Crystal  Space group  Theory  Remark  Total magnetic moment per atom [μB/atom]
Pd<sub>2</sub>IrBa<sub>6</sub>  Pnnm, no. 58  r²SCAN  the magnetic order is undecided  0.05
WCsN<sub>2</sub>  Fd-3m, no. 227  r²SCAN  -  0.00
Rb2AgBiCl6  Fm-3m  optB86b-vdW  -  0.00
K<sub>2</sub>GeTe<sub>4</sub>  P2<sub>1</sub>/c, no. 14  r2SCAN+rVV10  -  0.00
GdSeI  Pmmn, no. 59  r²SCAN  -  0.00
BiLaSe  P4/nmm, no. 129  r2SCAN+rVV10  -  0.00
CdAg<sub>3</sub>Sr<sub>4</sub>  Pmm2, no. 25  r²SCAN  -  0.00
Bi<sub>4</sub>Sc<sub>5</sub>Te  I4/m, no. 87  r2SCAN+rVV10  -  0.00
Th2AsON  P3m1  r²SCAN  -  0.00
Ag<sub>3</sub>KTe<sub>2</sub>  C2/m, no. 12  r2SCAN+rVV10  -  0.00
Sc3Hf4N8  C2/m  r²SCAN  -  0.00
ZnMg<sub>2</sub>S<sub>3</sub>  Cmc2<sub>1</sub>, no. 36  HSE  -  0.00
PdBaO<sub>2</sub>  Cmcm, no. 63  r²SCAN  -  0.00
Pd<sub>15</sub>MnMg<sub>4</sub>  P4/mmm, no. 123  r²SCAN  the magnetic order is undecided  0.00
LiCu3Si  Cmcm  r²SCAN  -  0.00
RaNbO2N  P4/mmm  r2SCAN+rVV10  -  0.00
CsK<sub>2</sub>ScP<sub>2</sub>O<sub>8</sub>  P-3m1, no. 164  r²SCAN  -  0.00
Hf<sub>3</sub>N<sub>2</sub>  C2/m, no. 12  r²SCAN  -  0.00
ZnNi<sub>27</sub>Si<sub>26</sub>  Pm-3m, no. 221  r²SCAN  -  0.00
In<sub>2</sub>Au<sub>2</sub>Sr  Pnma, no. 62  r²SCAN  -  0.00
KPr<sub>2</sub>AgS<sub>4</sub> (potassium praseodymium silver sulfide)  Cmcm  r2SCAN+rVV10  4f moments left out  0.00
SnHfY  P4/nmm, no. 129  r²SCAN  the magnetic order is undecided  0.02
B2 AlIr  Pm-3m, no. 221  r²SCAN  -  0.00
Os5Pt  Cmmm  r²SCAN  -  0.00
La<sub>2</sub>SiO<sub>4</sub>CN<sub>2</sub>  P2<sub>1</sub>/c, no. 14  r²SCAN  -  0.00
Rh<sub>2</sub>Ac<sub>3</sub>  R-3c, no. 167  r²SCAN  -  0.00
HgAg<sub>2</sub>SiSe<sub>3</sub>S  Pmn2<sub>1</sub>, no. 31  r2SCAN+rVV10  -  0.00
Y11RuF36  P1  r2SCAN0  the magnetic order is undecided  0.10
In<sub>3</sub>AgNa<sub>2</sub>  Cm, no. 8  r2SCAN+rVV10  -  0.00
PmLiSb<sub>2</sub>  P4/nmm, no. 129  r2SCAN+rVV10  4f moments left out  0.00
CuRh<sub>6</sub>Ti<sub>5</sub>  Immm, no. 71  r²SCAN  -  0.00
AlZn<sub>6</sub>Ca<sub>2</sub>  R-3m, no. 166  r2SCAN+rVV10  -  0.00